bare Mo(110) surface relative to amorphous SiO2 with 4.1 OH nm⁻², initial uptake of bis(acetylacetonato)dicarbonylruthenium with no inhibitor, P_prec = 10 Pa by transition-state theory on r2SCAN+rVV10 (no better than guessing on published processes) (remark: this method missed its lab check on sticking probabilities; first steps on ideal surfaces, not a film's selectivity; one patch of a glass that a learned potential made; the slab has a lower form; this approach missed its lab check on selectivity; uptake on Mo(110) may be too high; uptake on SiO2 is rough) → decadic logarithm of the uptake rate ratio r(Mo(110))/r(SiO2) at 250 °C 11.9, decadic logarithm of the uptake rate ratio r(Mo(110))/r(SiO2) at 350 °C 10.4